First-principles data

With r2SCAN+SOC, we obtain for tetragonal GeHf2Sb3 in P-4m2, tetragonal a volume of 22.3 Å³/atom.

Calculations on tetragonal CoSn2 (cobalt distannide) in I4/mcm, tetragonal with PBEsol yield a phonon-limited resistivity at 300 K of 13.1 μΩ cm.

With LDA, we obtain for orthorhombic AgAuCa2Cu2Si4 in C222, orthorhombic (remark: doubtful: it includes the strain energy of another functional's geometry) an energy of mixing from CaAgCuSi2 and CaAuCuSi2 in the I-4m2 structure of -0.012 meV/atom.

With PBEsol+SOC, we obtain for cubic CaCuGaLa in F-43m, cubic a density of states within about 0.2 eV of the Fermi level of 0.700 states/eV per atom.

With PET-MAD-S 1.6+D3(BJ) (machine-learned potential), we obtain for rhombohedral BeSeTe3Zn3 in R3m, rhombohedral (remark: without LO-TO splitting) a top optical phonon of 500 cm-1.

Calculations on trigonal C4NbSiTa2 in P3m1, trigonal with PBEsol (remark: without LO-TO splitting) yield a top optical phonon of 717 cm-1.

Calculations on triclinic Al2In4MgSr4Zn in P1, triclinic with HSE06 yield a volume of 28.2 Å³/atom.

With SevenNet-0 (machine-learned potential), we obtain for trigonal Al4AsIn2P5 in P3m1, trigonal an elastic constant C44 of 25.58 GPa, a Poisson's ratio (Hill average) of 0.313, a Vickers hardness (empirical estimate) of 4.600 GPa, a longitudinal speed of sound in a polycrystal of 5.726 km/s, a transverse speed of sound in a polycrystal of 2.988 km/s and an elastic Debye temperature of 349.9 K.

With PBEsol, we obtain for Ti6InBi in Pm-3 a Poisson's ratio (Hill average) of 0.376, a longitudinal speed of sound in a polycrystal of 4.729 km/s, a transverse speed of sound in a polycrystal of 2.105 km/s and an elastic Debye temperature of 271.4 K.

Calculations on cubic Ba3SiO5 (tribarium silicate) in P-43m, cubic with MACE-MPA-0+D3(BJ) (machine-learned potential) yield a bulk modulus of 74 GPa.

Calculations on cubic Ce3O8Sn in Pm-3m, cubic with r2SCAN+rVV10 yield an energy of formation of -3.22 eV/atom.

With HSE12s, we obtain for orthorhombic Al2Rh in Pmmm, orthorhombic a volume of 13.9 Å³/atom.